Calculated properties

[r2SCAN+rVV10] phosphosilicate glass (PSG) with P:Si = 1:8 (Si₃₂P₄O₇₄ model), reaction P-O + HBr → P-Br + H-O of one molecule with one P-O bond, TS for attack on P with 4 O ligands, at one bond of length 1.6 Å selected for a low transition state, leaving O attached to 2 P at 133° relative to the bond (remark: the glass is a bond-switching model; other bonds change too; the highest of 2 saddles; a higher saddle may lie on the way): distance from the attacked P to the leaving O = 2.35 Å, distance from the attacked P to the molecule's Br = 2.15 Å, distance from the molecule's Br to the transferred H = 3.35 Å, distance from the leaving O to the transferred H = 1.57 Å